Computed values

HSE06 hybrid DFT gives a regular Si atom (as a self-trapping site) near the interface of amorphous HfO2 on amorphous SiO2 (distance to interface 1 = 2.2 Å, in a-SiO2, O coordination number 4) (remark: one site in one model; shallow levels aren't counted; a charge that is stable in HSE06 wasn't tried in r2SCAN) a stable charge state at the VBM of amorphous HfO2 of 0.00 e and a stable charge q with the Fermi energy at the amorphous HfO2 conduction-band edge of -2 e.
HISS gives an O vacancy with added H near the interface of amorphous HfO2 on amorphous Al2O3 (5.0 Å into the amorphous Al2O3 from interface 1) (remark: one site in one model; shallow levels aren't counted; the passivant doesn't stay bonded at the defect; includes a wider rearrangement of the stack; its depth differs with its charge) a stable charge state at the VBM of amorphous HfO2 of 3 e and a stable charge q with the Fermi energy at the amorphous HfO2 conduction-band edge of -1 e.